DFT results

TaNb3P4 (space group Pmm2, orthorhombic); PET-OMAD-S (machine-learned potential); bulk elastic modulus: 183 GPa
ZrTi4N5 (space group R-3m, rhombohedral), +1% [0001] uniaxial strain; PBEsol; density of states within about 0.2 eV of the Fermi energy: 0.409 states/eV per atom; energy relative to the unstrained structure: 1.136 meV/atom; uniaxial stress (tension positive): 3.845 GPa
HfGeO4 (hafnium germanate) (space group I4_1/a, tetragonal); GW (G₀W₀@PBE); calculated energy band gap: 6.3 eV
MoReC2S2 (space group P2/m); SevenNet-l3i5 (machine-learned potential); bulk elastic modulus: 191 GPa
Fe2PtNi (space group Pmmm), +3% biaxial strain in the (010) plane; LDA; net spin moment: 1.6 μB per atom
Y2Ru3Ni (space group R-3m); PBE; density of states within about 0.2 eV of the Fermi energy: 0.707 states/eV per atom
GeSiO4 (space group P2, monoclinic), -0.5% [001] uniaxial strain; r²SCAN; static relative permittivity: 5
Ti3V3Tl2C2 (space group P-4m2, tetragonal); PBE; formation energy per atom: -0.2 eV atom⁻¹